BEEF-vdW gives Hf3PtSe8 (space group P-1) (P-1 order) (remark: doubtful: it includes the strain energy of another functional's geometry) an energy relative to the C2/m ordering of 23.57 meV per atom. HSE06 gives monoclinic Ir4CuAuZn6 (space group C2/m) (Immm configuration) (remark: doubtful: it includes the strain energy of another functional's geometry) an energy relative to the C2/m ordering of -2.266 meV per atom. HISS gives triclinic Hf4CN2 (space group P1) (P1 site ordering, fraction of unlike pairs = 25%) (remark: doubtful: it includes the strain energy of another functional's geometry) an energy relative to the C2/m ordering of -25.80 meV per atom. r2SCAN gives monoclinic ordered Hf0.5Ti0.5Se2 (space group C2/c) (remark: doubtful: it includes the strain energy of another functional's geometry) an energy relative to the C2/m ordering of -0.082 meV per atom. r2SCAN gives triclinic Cd5S2Se2Te (space group P1) an energy relative to the C2/m ordering of -2.132 meV per atom. r²SCAN+rVV10 predicts that RuTeCl (space group P-1) (P-1 order with 62% unlike pairs) (remark: doubtful: two programs disagree under rev-vdW-DF2) has an energy relative to the C2/m ordering of 38.22 meV per atom. RPA@r²SCAN gives triclinic Mg2ZnCdO4 (space group P1) (Cm configuration) an energy relative to the C2/m ordering of 3.311 meV per atom. TM predicts that trigonal BaY2Se3 (space group P-3m1) (P3m1 site ordering, fraction of unlike pairs = 17%) (remark: doubtful: it includes the strain energy of another functional's geometry) has an energy relative to the C2/m ordering of 20.41 meV per atom. PET-OMAD-S (machine-learned potential) predicts that triclinic Ca2MgTl4Al2 (space group P-1) (P-1 site ordering, fraction of unlike pairs = 33%) has an energy relative to the C2/m ordering of 24.73 meV per atom. LDA predicts that triclinic WOBr2I2 (space group P1) (remark: doubtful: it includes the strain energy of another functional's geometry) has an energy relative to the C2/m ordering of 7.309 meV per atom. LDA predicts that triclinic SrCa2In2As4 (space group P1) (P1 configuration) (remark: doubtful: it includes the strain energy of another functional's geometry) has an energy relative to the C2/m ordering of -1.275 meV per atom. HSE06+D3(BJ) gives rhombohedral ordered Sn0.25Ge0.75P (space group R-3m) (remark: doubtful: it includes the strain energy of another functional's geometry) an energy relative to the C2/m ordering of 7.409 meV per atom. EAM (force field) gives triclinic FePt3Ni2 (space group P1) (Cm configuration) an energy relative to the C2/m ordering of -1.786 meV per atom. r²SCAN50 gives triclinic Ba2OHI (space group P1) (remark: doubtful: it includes the strain energy of another functional's geometry) an energy relative to the C2/m ordering of 43.38 meV per atom. SG4 gives triclinic Ta2SnS6 (space group P1) (Cm configuration) (remark: doubtful: it includes the strain energy of another functional's geometry) an energy relative to the C2/m ordering of 3.847 meV per atom. MACE-MPA-0 (machine-learned potential) predicts that triclinic PtSnSe3 (space group P1) (Cm configuration) (remark: doubtful: it includes the strain energy of another functional's geometry) has an energy relative to the C2/m ordering of 76.44 meV per atom. optB88-vdW gives orthorhombic ordered Sn0.5Ge0.5Se (space group Pmmm) (remark: doubtful: it includes the strain energy of another functional's geometry) an energy relative to the C2/m ordering of 16.97 meV per atom. MACE-MPA-0 (machine-learned potential) gives orthorhombic YPtSiGe (space group Cmcm) an energy relative to the C2/m ordering of -43.55 meV per atom. HSE03 gives triclinic HfZr2CrC4 (space group P1) (Cm configuration) (remark: doubtful: it includes the strain energy of another functional's geometry) an energy relative to the C2/m ordering of 6.790 meV per atom. MS-PBEl gives Ag2BiGaSe4 (space group P1) (Cm order) (remark: doubtful: it includes the strain energy of another functional's geometry) an energy relative to the C2/m ordering of 11.14 meV per atom. MS-PBEl gives TaNbCN (space group Cm) (remark: doubtful: it includes the strain energy of another functional's geometry) an energy relative to the C2/m ordering of -1.086 meV per atom. TM gives triclinic ScICl (space group P-1) (remark: doubtful: it includes the strain energy of another functional's geometry) an energy relative to the C2/m ordering of 0.058 meV per atom. HSE06 gives triclinic Y2Ag2MgGa2 (space group P1) (P1 configuration) (remark: doubtful: it includes the strain energy of another functional's geometry) an energy relative to the C2/m ordering of 39.30 meV per atom. r²SCAN+D3(BJ)+SOC predicts that triclinic ZrICl (space group P1) (Cm configuration) (remark: doubtful: it includes the strain energy of another functional's geometry) has an energy relative to the C2/m ordering of 37.22 meV per atom.